Relaxed structures from a DFT study of CH3CHOH adsorbed on Rh(111) precovered with 1.9 (MeCp) per nm²

They can include metastable forms and reference structures, such as a clean host or a free molecule. Learned potentials proposed many of the starting structures, and made any amorphous part.

A slab (C20H26ORh100), relaxed in rev-vdW-DF2 with the first 50 atoms held:
147
Lattice="13.4753 0 0 -6.7377 11.67 0 0 0 25" pbc="T T F"
Rh 0 1.556 6
Rh 2.695 1.556 6
Rh 5.39 1.556 6
Rh 8.085 1.556 6
Rh 10.78 1.556 6
Rh -1.347 3.89 6
Rh 1.348 3.89 6
Rh 4.043 3.89 6
Rh 6.738 3.89 6
Rh 9.433 3.89 6
Rh -2.695 6.224 6
Rh 0 6.224 6
Rh 2.695 6.224 6
Rh 5.39 6.224 6
Rh 8.085 6.224 6
Rh -4.043 8.558 6
Rh -1.347 8.558 6
Rh 1.348 8.558 6
Rh 4.043 8.558 6
Rh 6.738 8.558 6
Rh -5.39 10.892 6
Rh -2.695 10.892 6
Rh 0 10.892 6
Rh 2.695 10.892 6
Rh 5.39 10.892 6
Rh 1.348 0.778 8.2
Rh 4.043 0.778 8.2
Rh 6.738 0.778 8.2
Rh 9.433 0.778 8.2
Rh 12.128 0.778 8.2
Rh 0 3.112 8.2
Rh 2.695 3.112 8.2
Rh 5.39 3.112 8.2
Rh 8.085 3.112 8.2
Rh 10.78 3.112 8.2
Rh -1.347 5.446 8.2
Rh 1.348 5.446 8.2
Rh 4.043 5.446 8.2
Rh 6.738 5.446 8.2
Rh 9.433 5.446 8.2
Rh -2.695 7.78 8.2
Rh 0 7.78 8.2
Rh 2.695 7.78 8.2
Rh 5.39 7.78 8.2
Rh 8.085 7.78 8.2
Rh -4.043 10.114 8.2
Rh -1.347 10.114 8.2
Rh 1.348 10.114 8.2
Rh 4.043 10.114 8.2
Rh 6.738 10.114 8.2
Rh 0.003 9.327 10.346
Rh 2.689 0.002 10.371
Rh -1.337 2.347 10.374
Rh 1.361 2.33 10.37
Rh 4.03 2.338 10.38
Rh 6.751 2.323 10.383
Rh 9.437 2.341 10.37
Rh -2.692 4.668 10.373
Rh -0.01 4.66 10.374
Rh 2.693 4.681 10.369
Rh 5.393 4.684 10.379
Rh 8.096 4.668 10.36
Rh -4.031 7.007 10.376
Rh -1.362 6.992 10.375
Rh 1.358 6.989 10.382
Rh 4.043 7.003 10.375
Rh 6.734 6.993 10.382
Rh -2.703 9.343 10.356
Rh 2.702 9.336 10.376
Rh 5.38 9.332 10.36
Rh 8.071 9.345 10.382
Rh -6.728 11.66 10.38
Rh -1.356 11.667 10.362
Rh 1.357 11.662 10.359
Rh 4.036 11.668 10.365
Rh 10.804 1.537 12.488
Rh -0.015 1.57 12.504
Rh 5.4 1.58 12.506
Rh 1.346 3.892 12.511
Rh 4.035 3.878 12.505
Rh 6.742 3.891 12.509
Rh 0.015 6.235 12.505
Rh 8.072 6.231 12.509
Rh -4.046 8.551 12.509
Rh -1.351 8.575 12.504
Rh 1.318 8.571 12.498
Rh 6.744 8.571 12.514
Rh -0.019 10.88 12.502
Rh 5.371 10.886 12.517
Rh 8.064 1.552 12.566
Rh 9.427 3.886 12.601
Rh 4.029 8.582 12.596
Rh -2.687 10.893 12.588
Rh 2.692 1.567 12.716
Rh -1.34 3.895 12.727
Rh 2.687 6.217 12.715
Rh 5.408 6.228 12.719
Rh -2.7 6.255 12.721
Rh -5.412 10.883 12.735
Rh 2.664 10.921 12.693
H 9.464 1.631 14.597
C 9.902 4.17 14.642
C 3.987 8.033 14.635
C -3.123 11.169 14.63
C 3.396 0.962 14.697
C 1.982 1.22 14.749
C 11.288 3.642 14.718
C -1.267 4.747 14.744
C 10.037 5.639 14.699
C 3.39 5.735 14.736
C 2.86 7.071 14.702
C 5.212 7.213 14.698
C -4.466 10.559 14.707
C 2.321 11.367 14.694
O 8.659 1.097 14.8
C 4.873 5.814 14.777
C -2.048 6.011 14.777
C -5.472 11.588 14.791
H 0.266 10.715 14.945
H 4.161 1.644 15.074
H 11.521 2.657 15.129
H 2.858 4.874 15.149
H 9.23 6.28 15.066
H 1.881 7.342 15.101
H 6.162 7.614 15.062
H -4.623 9.543 15.079
H 12.689 0.486 15.191
H 1.536 2.125 15.169
H 9.097 3.693 15.215
H 5.524 3.775 15.151
H -0.259 4.694 15.163
H -0.559 7.544 15.151
H 3.938 8.974 15.195
H -2.287 10.718 15.176
H 3.313 11.258 15.171
H 6.767 5.013 15.435
H -2.239 8.067 15.408
H 1.489 9.502 15.397
H 6.295 10.425 15.422
C 1.259 10.575 15.419
C 5.693 4.798 15.526
C -1.546 7.22 15.519
C 6.709 11.437 15.544
H 1.18 10.906 16.472
H 5.425 4.817 16.6
H -1.452 6.986 16.597
H -6.597 11.617 16.623

A slab (C20H26ORh100), relaxed in rev-vdW-DF2 with the first 50 atoms held:
147
Lattice="13.4753 0 0 -6.7377 11.67 0 0 0 25" pbc="T T F"
Rh 0 1.556 6
Rh 2.695 1.556 6
Rh 5.39 1.556 6
Rh 8.085 1.556 6
Rh 10.78 1.556 6
Rh -1.347 3.89 6
Rh 1.348 3.89 6
Rh 4.043 3.89 6
Rh 6.738 3.89 6
Rh 9.433 3.89 6
Rh -2.695 6.224 6
Rh 0 6.224 6
Rh 2.695 6.224 6
Rh 5.39 6.224 6
Rh 8.085 6.224 6
Rh -4.043 8.558 6
Rh -1.347 8.558 6
Rh 1.348 8.558 6
Rh 4.043 8.558 6
Rh 6.738 8.558 6
Rh -5.39 10.892 6
Rh -2.695 10.892 6
Rh 0 10.892 6
Rh 2.695 10.892 6
Rh 5.39 10.892 6
Rh 1.348 0.778 8.2
Rh 4.043 0.778 8.2
Rh 6.738 0.778 8.2
Rh 9.433 0.778 8.2
Rh 12.128 0.778 8.2
Rh 0 3.112 8.2
Rh 2.695 3.112 8.2
Rh 5.39 3.112 8.2
Rh 8.085 3.112 8.2
Rh 10.78 3.112 8.2
Rh -1.347 5.446 8.2
Rh 1.348 5.446 8.2
Rh 4.043 5.446 8.2
Rh 6.738 5.446 8.2
Rh 9.433 5.446 8.2
Rh -2.695 7.78 8.2
Rh 0 7.78 8.2
Rh 2.695 7.78 8.2
Rh 5.39 7.78 8.2
Rh 8.085 7.78 8.2
Rh -4.043 10.114 8.2
Rh -1.347 10.114 8.2
Rh 1.348 10.114 8.2
Rh 4.043 10.114 8.2
Rh 6.738 10.114 8.2
Rh -1.343 6.998 10.339
Rh 6.739 7.004 10.344
Rh -0.007 0.011 10.373
Rh 2.701 0.008 10.368
Rh 5.386 0.001 10.395
Rh 8.091 0.006 10.392
Rh -1.337 2.32 10.377
Rh 1.347 2.336 10.371
Rh 4.043 2.329 10.376
Rh 6.737 2.331 10.377
Rh 9.418 2.325 10.373
Rh 0.019 4.661 10.369
Rh 2.69 4.67 10.387
Rh 5.397 4.657 10.375
Rh 8.067 4.661 10.379
Rh 10.775 4.662 10.36
Rh -4.046 7.013 10.365
Rh 1.352 7.018 10.367
Rh 4.041 7.009 10.371
Rh -5.381 9.341 10.365
Rh -2.695 9.337 10.363
Rh 0.014 9.341 10.376
Rh 2.698 9.337 10.378
Rh 5.376 9.33 10.38
Rh 4.03 11.665 10.363
Rh 10.775 1.551 12.512
Rh -1.377 3.919 12.506
Rh 4.048 3.93 12.501
Rh 9.46 3.914 12.503
Rh -2.699 6.236 12.516
Rh -0.023 6.23 12.509
Rh 2.696 6.218 12.506
Rh 5.418 6.24 12.514
Rh 8.092 6.257 12.523
Rh -1.345 8.528 12.505
Rh 6.75 8.543 12.518
Rh -5.417 10.879 12.49
Rh -0.018 10.872 12.501
Rh 5.399 10.905 12.502
Rh 2.684 1.556 12.573
Rh 5.387 1.561 12.583
Rh -2.711 10.881 12.559
Rh 2.718 10.887 12.626
Rh -0.029 1.561 12.732
Rh 8.098 1.564 12.701
Rh 1.343 3.91 12.705
Rh 6.744 3.925 12.734
Rh 1.329 8.548 12.702
Rh -4.039 8.583 12.701
Rh 4.073 8.552 12.726
C 2.232 1.815 14.619
C 5.843 1.815 14.624
C 0.87 1.251 14.705
C 7.21 1.257 14.682
C 8.157 2.336 14.737
C 2.063 3.284 14.684
C 6.006 3.281 14.707
C 0.659 3.59 14.739
C 1.929 8 14.714
C 3.404 7.962 14.728
C -3.852 9.17 14.683
C 1.529 9.382 14.699
H -2.01 9.907 14.746
C 2.737 10.24 14.655
C -0.099 2.315 14.784
C 7.406 3.615 14.787
C 3.9 9.314 14.757
O -2.914 10.3 14.768
H -4.818 9.618 14.971
H 0.694 0.247 15.098
H 7.405 0.257 15.065
H 5.221 3.937 15.091
H 2.845 3.951 15.053
H 3.962 7.109 15.121
H 1.32 7.184 15.108
H 0.574 9.733 15.093
H 5.555 10.671 15.07
H 3.041 1.322 15.166
H 5.042 1.315 15.178
H 9.159 2.253 15.161
H 11.399 3.054 15.242
H 0.241 4.508 15.158
H 8.977 5.035 15.218
H 2.765 11.164 15.249
H 11.557 1.281 15.35
H -2.485 7.613 15.341
H 7.329 5.69 15.391
H 5.942 8.96 15.381
C 12.075 2.234 15.535
C 7.952 4.795 15.541
C 5.155 9.724 15.474
C -3.437 8.08 15.646
H -4.201 7.292 15.664
H 4.936 9.881 16.547
H -1.209 2.319 16.622
H 7.978 4.566 16.624
H -3.326 8.488 16.669

A slab (C20H26ORh100), relaxed in rev-vdW-DF2 with the first 50 atoms held:
147
Lattice="13.4753 0 0 -6.7377 11.67 0 0 0 25" pbc="T T F"
Rh 0 1.556 6
Rh 2.695 1.556 6
Rh 5.39 1.556 6
Rh 8.085 1.556 6
Rh 10.78 1.556 6
Rh -1.347 3.89 6
Rh 1.348 3.89 6
Rh 4.043 3.89 6
Rh 6.738 3.89 6
Rh 9.433 3.89 6
Rh -2.695 6.224 6
Rh 0 6.224 6
Rh 2.695 6.224 6
Rh 5.39 6.224 6
Rh 8.085 6.224 6
Rh -4.043 8.558 6
Rh -1.347 8.558 6
Rh 1.348 8.558 6
Rh 4.043 8.558 6
Rh 6.738 8.558 6
Rh -5.39 10.892 6
Rh -2.695 10.892 6
Rh 0 10.892 6
Rh 2.695 10.892 6
Rh 5.39 10.892 6
Rh 1.348 0.778 8.2
Rh 4.043 0.778 8.2
Rh 6.738 0.778 8.2
Rh 9.433 0.778 8.2
Rh 12.128 0.778 8.2
Rh 0 3.112 8.2
Rh 2.695 3.112 8.2
Rh 5.39 3.112 8.2
Rh 8.085 3.112 8.2
Rh 10.78 3.112 8.2
Rh -1.347 5.446 8.2
Rh 1.348 5.446 8.2
Rh 4.043 5.446 8.2
Rh 6.738 5.446 8.2
Rh 9.433 5.446 8.2
Rh -2.695 7.78 8.2
Rh 0 7.78 8.2
Rh 2.695 7.78 8.2
Rh 5.39 7.78 8.2
Rh 8.085 7.78 8.2
Rh -4.043 10.114 8.2
Rh -1.347 10.114 8.2
Rh 1.348 10.114 8.2
Rh 4.043 10.114 8.2
Rh 6.738 10.114 8.2
Rh 2.692 0 10.341
Rh 5.396 4.669 10.346
Rh 5.4 0.003 10.373
Rh 10.771 0.004 10.386
Rh 13.468 0.008 10.379
Rh -1.347 2.333 10.376
Rh 1.332 2.325 10.376
Rh 4.053 2.323 10.361
Rh 6.742 2.326 10.368
Rh 9.443 2.338 10.365
Rh -2.685 4.67 10.39
Rh -0.017 4.663 10.371
Rh 2.687 4.665 10.357
Rh 8.093 4.677 10.386
Rh -4.043 7.002 10.377
Rh -1.358 6.999 10.361
Rh 1.338 7.018 10.381
Rh 4.044 7.014 10.364
Rh 6.755 6.996 10.366
Rh -5.377 9.327 10.373
Rh -2.704 9.33 10.381
Rh 0.002 9.326 10.375
Rh 2.693 9.337 10.376
Rh 5.387 9.339 10.372
Rh 1.364 11.661 10.368
Rh 2.715 1.547 12.51
Rh 8.077 1.558 12.511
Rh 1.373 3.907 12.5
Rh 4.045 3.887 12.512
Rh 6.717 3.886 12.521
Rh 9.401 3.875 12.502
Rh -0.014 6.229 12.515
Rh 2.697 6.189 12.506
Rh 5.38 6.207 12.51
Rh -1.34 8.568 12.512
Rh 6.714 8.561 12.5
Rh -5.371 10.907 12.508
Rh -2.698 10.91 12.513
Rh -0.02 10.909 12.505
Rh 5.419 10.878 12.499
Rh 10.776 1.557 12.596
Rh -2.693 6.24 12.595
Rh 4.043 8.528 12.606
Rh 0.029 1.552 12.731
Rh 5.388 1.572 12.722
Rh -1.34 3.901 12.698
Rh 8.066 6.222 12.711
Rh 1.332 8.534 12.735
Rh -4.044 8.592 12.733
Rh 2.695 10.89 12.69
C 11.276 1.802 14.632
C -3.183 6.513 14.634
C 3.513 8.769 14.641
C 12.652 1.258 14.715
C 11.425 3.269 14.683
C -0.654 3.601 14.734
C 8.919 5.954 14.695
C 7.976 7.038 14.737
C -3.349 7.979 14.715
C 3.409 10.24 14.678
C 2.021 10.617 14.726
C 5.497 1.519 14.815
C 0.125 2.339 14.787
C 2.124 8.248 14.757
C -4.747 8.316 14.786
C 1.226 9.374 14.752
H -2.137 11.467 14.838
H 6.519 1.102 14.943
H 4.224 10.86 15.045
H 12.871 0.265 15.114
H 10.627 3.908 15.057
H 8.701 4.955 15.079
H 2.439 6.119 15.052
H 6.967 6.955 15.148
H -2.558 8.628 15.102
H 1.648 11.554 15.143
H 10.461 1.335 15.197
H 2.097 3.107 15.226
H 6.185 3.524 15.206
H -0.252 4.526 15.154
H -2.371 6.043 15.201
H 4.313 8.271 15.204
H 0.215 9.341 15.165
H 7.157 9.746 15.19
H 1.977 1.341 15.348
H 4.413 3.346 15.272
O 4.531 0.638 15.352
H 0.778 6.679 15.386
H -4.668 10.399 15.378
C 1.434 2.28 15.523
C 5.368 2.851 15.514
C 1.841 6.953 15.463
C -5.295 9.507 15.525
H 2.102 7.054 16.534
H 1.248 2.371 16.611
H 5.416 2.709 16.61
H -5.333 9.286 16.608

A slab (C20H26ORh100), relaxed in rev-vdW-DF2 with the first 50 atoms held:
147
Lattice="13.4753 0 0 -6.7377 11.67 0 0 0 25" pbc="T T F"
Rh 0 1.556 6
Rh 2.695 1.556 6
Rh 5.39 1.556 6
Rh 8.085 1.556 6
Rh 10.78 1.556 6
Rh -1.347 3.89 6
Rh 1.348 3.89 6
Rh 4.043 3.89 6
Rh 6.738 3.89 6
Rh 9.433 3.89 6
Rh -2.695 6.224 6
Rh 0 6.224 6
Rh 2.695 6.224 6
Rh 5.39 6.224 6
Rh 8.085 6.224 6
Rh -4.043 8.558 6
Rh -1.347 8.558 6
Rh 1.348 8.558 6
Rh 4.043 8.558 6
Rh 6.738 8.558 6
Rh -5.39 10.892 6
Rh -2.695 10.892 6
Rh 0 10.892 6
Rh 2.695 10.892 6
Rh 5.39 10.892 6
Rh 1.348 0.778 8.2
Rh 4.043 0.778 8.2
Rh 6.738 0.778 8.2
Rh 9.433 0.778 8.2
Rh 12.128 0.778 8.2
Rh 0 3.112 8.2
Rh 2.695 3.112 8.2
Rh 5.39 3.112 8.2
Rh 8.085 3.112 8.2
Rh 10.78 3.112 8.2
Rh -1.347 5.446 8.2
Rh 1.348 5.446 8.2
Rh 4.043 5.446 8.2
Rh 6.738 5.446 8.2
Rh 9.433 5.446 8.2
Rh -2.695 7.78 8.2
Rh 0 7.78 8.2
Rh 2.695 7.78 8.2
Rh 5.39 7.78 8.2
Rh 8.085 7.78 8.2
Rh -4.043 10.114 8.2
Rh -1.347 10.114 8.2
Rh 1.348 10.114 8.2
Rh 4.043 10.114 8.2
Rh 6.738 10.114 8.2
Rh 9.436 2.335 10.347
Rh -1.351 7.004 10.337
Rh 5.391 0.001 10.36
Rh -1.347 2.338 10.366
Rh 1.348 2.344 10.358
Rh 4.04 2.351 10.369
Rh 6.74 2.354 10.372
Rh -2.687 4.666 10.364
Rh -0.002 4.673 10.362
Rh 2.699 4.666 10.403
Rh 5.392 4.671 10.376
Rh 8.076 4.671 10.385
Rh 1.358 7.012 10.384
Rh 4.051 7.003 10.379
Rh 6.733 7.004 10.381
Rh 9.423 7.007 10.384
Rh -2.708 9.328 10.368
Rh 0.019 9.323 10.369
Rh 2.699 9.334 10.378
Rh 5.391 9.324 10.379
Rh 8.084 9.329 10.376
Rh -6.731 11.656 10.373
Rh -4.061 11.664 10.371
Rh 1.366 11.664 10.366
Rh 4.042 11.659 10.385
Rh 0.002 1.548 12.502
Rh 5.386 1.525 12.499
Rh 2.685 1.557 12.508
Rh 8.105 1.565 12.507
Rh 10.776 1.576 12.524
Rh 9.458 3.875 12.524
Rh -2.671 6.211 12.517
Rh -0.021 6.247 12.509
Rh 2.664 6.215 12.507
Rh 8.118 6.202 12.507
Rh -1.345 8.541 12.505
Rh -2.667 10.904 12.498
Rh -0.02 10.912 12.496
Rh 5.396 10.925 12.501
Rh 1.32 3.875 12.565
Rh 5.391 6.221 12.591
Rh 4.042 8.56 12.587
Rh 6.743 8.556 12.592
Rh -1.336 3.88 12.688
Rh 4.035 3.871 12.701
Rh 6.761 3.873 12.729
Rh -4.017 8.547 12.703
Rh 1.328 8.555 12.744
Rh -5.379 10.909 12.73
Rh 2.695 10.917 12.703
C 5.377 5.668 14.628
C 7.232 8.812 14.629
C 3.587 8.861 14.627
C 4.664 3.407 14.73
C -0.799 3.76 14.686
C 4.205 4.767 14.685
C 6.564 4.789 14.708
H 0.678 5.069 14.684
C 8.6 8.249 14.689
C 2.23 8.279 14.717
C -3.928 9.329 14.733
C 3.396 10.328 14.683
C 7.399 10.28 14.709
C 1.99 10.614 14.735
C 6.148 3.411 14.78
O 0.618 4.089 14.811
C 1.248 9.33 14.789
C -4.676 10.611 14.779
H -0.846 2.693 14.964
H 3.236 5.088 15.072
H 7.523 5.138 15.1
H 8.806 7.245 15.067
H 2.059 7.28 15.127
H 6.616 10.935 15.099
H 4.168 11.007 15.054
H 3.65 0.337 15.215
H 6.561 1.337 15.216
H 4.084 2.584 15.151
H 5.363 6.597 15.206
H 6.436 8.335 15.208
H 4.397 8.409 15.207
H -2.924 9.244 15.15
H -0.752 10.018 15.227
H 1.568 11.53 15.152
H -1.604 5.678 15.318
H 2.01 1.028 15.359
H 7.978 2.414 15.364
H -0.534 8.253 15.383
C 2.615 0.124 15.526
C 6.892 2.341 15.529
C -0.05 9.229 15.543
H 10.788 4.291 15.566
C -1.637 4.615 15.613
H 6.696 2.442 16.614
H 0.138 9.352 16.627
H -4.115 11.577 16.612
H -1.279 4.523 16.656
